AlGa2In2As5 in #160 by r2SCAN+D3(BJ)-ATM -> me* 0.04 m0
ordered Ta0.25Nb0.75Co2 in #160, (0001) plane strained biaxially by +2%, remaining dimensions unchanged by DFT (PBE) (remark: doubtful) -> E(ε) − E(0) 15.54 meV/atom
NbP in #187 by DFT-LDA -> ΔEf -1.08 eV per atom
Ge2STe in Pm by DFT (PBE) -> shortest Te–X distance (X in the first shell) 2.840 Å, maximum distance from Te to its first-shell neighbors 3.125 Å